Computed values

compound	system	theory	remark	passivation reaction energy (negative if exothermic) exchanging atoms with orthorhombic S8 and N2 molecules (Fermi level at mid-gap of Al0.25Ga0.75N) [eV]
S replacing a dangling-bond N atom whose three back-bonds go to Ga, near the SiO2/Al0.25Ga0.75N interface on the polar faces of Al0.25Ga0.75N	d = 1.1 Å into Al0.25Ga0.75N, interface 2: N-polar Al0.25Ga0.75N(000-1)/SiO2	HISS	one site in one model; not checked against measurements	-0.94